Calculated properties

* rhombohedral Zr4CN3 (space group R-3m): GGA-PBEsol atomic volume 12.1 Å^3/atom
* Cr3Se4 (space group C2/m), spins ferromagnetic: revTPSS total magnetic moment per atom 1.42 μ_B/atom
* tetragonal ordered Ba0.5Sr0.5TiO3 (space group P4/mmm), +1.2% isotropic strain within the (110) plane: rigid-ion Morse (force field) strain energy 2.418 meV/atom, average in-plane stress (tensile positive) 2.544 GPa
* cubic Sc3BSn (space group Pm-3m), under uniaxial strain of +2% in the [111] direction: r²SCAN (remark: without LO-TO splitting) highest-frequency Γ mode without LO–TO splitting 476 cm⁻¹
* GeSc2S2Te2 (space group R3m), at 1.5 GPa: rVV10 calculated bandgap 0.00 eV
* Pb2BiTaO6 (space group Pmm2): GGA-PBEsol hole conductivity effective mass (directional harmonic mean) 1.336 m0
* trigonal ordered Cd0.5Hg0.5S0.5Se0.5 (space group P3m1), under uniaxial strain of +0.8% in the [0001] direction: HSE calculated direct gap E_g,dir 0.494 eV
* ScInGa2O6 (space group R3), +1.5% biaxial strain in the (0001) plane: GGA-PBE calculated bandgap 2.74 eV
* Si3GeO8 (space group C2/m): MS2 hole conductivity effective mass (directional harmonic mean) 1.264 m0
* rhombohedral ZrSn3S8 (space group R-3m), under uniaxial strain of -1% in the [0001] direction: HSE06@PBE calculated direct gap E_g,dir 1.585 eV
* trigonal RuCo2 (space group P-3m1): GGA-PBEsol (remark: not the ground state) density of electronic states g(E) within roughly 0.2 eV on either side of the Fermi level 1.424 states/eV per atom, mean magnitude of the group velocity on the Fermi surface 3.306 10⁵ m/s, spin polarization near the Fermi level -22.83 %, maximum atom-resolved spin moment 1.348 μB, unscreened plasma energy averaged over polarisation directions 7.411 eV, unscreened plasma energy in the basal plane 7.777 eV
* trigonal BiInGa2O6 (space group P-3m1): SevenNet-0+D3(BJ) (machine-learned potential) formation energy -1.68 eV atom⁻¹